Computed values

Calculations on BaFe₂HfO₆ [R3, no. 146] (biaxial ε∥ = +1%, (101̄0) plane) with SevenNet-l3i5 (machine-learned potential) yield an energy relative to the unstrained structure of 1.457 meV atom⁻¹ and an average in-plane normal stress (+ tensile, − compressive) of 1.709 GPa.

With bond-order (force field), we obtain for CdZnTe2 [P3m1] (+1.6% uniaxial strain along [1-100]) an energy relative to the unstrained structure of 1.142 meV atom⁻¹ and a stress along the uniaxial loading direction (positive for tension) of 0.767 GPa.

With PET-OMat-S (machine-learned potential), we obtain for Hg₄Cr₂As₃I₃ [Pm, no. 6] (+1.5% (100) biaxial strain, out-of-plane dimension fixed) an energy relative to the unstrained structure of 2.062 meV atom⁻¹ and an average in-plane normal stress (+ tensile, − compressive) of 0.632 GPa.

With DFT-LDA, we obtain for InGaAsSb [Pmm2, no. 25] (+2.4% strain along the [100] axis, no transverse cell relaxation) an energy relative to the unstrained structure of 4.778 meV atom⁻¹ and a stress along the uniaxial loading direction (positive for tension) of 2.199 GPa.

Calculations on Zr₄Mo₅Fe₃ [C2/m, no. 12] (uniaxial [010] strain of +1%) with EAM (force field) yield an energy relative to the unstrained structure of 1.218 meV atom⁻¹ and a stress along the uniaxial loading direction (positive for tension) of 2.276 GPa.

With rigid-ion Morse (force field), we obtain for BST 50/50 (BaSrTi₂O₆) [P4/mmm, no. 123] (uniaxial [100] strain of -2.4%) an energy relative to the unstrained structure of 5.767 meV atom⁻¹ and a stress along the uniaxial loading direction (positive for tension) of -6.292 GPa.

With rigid-ion Morse (force field), we obtain for a sheet of NiO (-1.5% biaxial strain in its plane) an energy relative to the unstrained structure of 10.31 meV atom⁻¹ and a mean normal membrane stress (tension positive) of -2.872 N/m.

With GGA-PBE, we obtain for Ga3AlO6 [R3] (+2% biaxial strain in the (0001) plane) an energy relative to the unstrained structure of 10.25 meV atom⁻¹ and an average in-plane normal stress (+ tensile, − compressive) of 8.751 GPa.

Calculations on Ti8C5 [R-3m] (-2.25% biaxial strain in the (0001) plane) with MACE-MPA-0 (machine-learned potential) yield an energy relative to the unstrained structure of 16.24 meV atom⁻¹ and an average in-plane normal stress (+ tensile, − compressive) of -9.599 GPa.

Calculations on Mg₂CdZn₂Te₅ [Imm2, no. 44] (biaxial ε∥ = +1.5%, (010) plane) with r²SCAN yield an energy relative to the unstrained structure of 3.423 meV atom⁻¹ and an average in-plane normal stress (+ tensile, − compressive) of 1.136 GPa.

With GGA-PBEsol, we obtain for a sheet of ordered GeS₀.₅Se₀.₅ (-1.2% in-plane biaxial strain) an energy relative to the unstrained structure of 2.840 meV atom⁻¹ and a mean normal membrane stress (tension positive) of -0.916 N/m.

With PET-MAD-S 1.6 (machine-learned potential), we obtain for a sheet of ZrPI (+3% in-plane biaxial strain) an energy relative to the unstrained structure of 17.42 meV atom⁻¹ and a mean normal membrane stress (tension positive) of 1.975 N/m.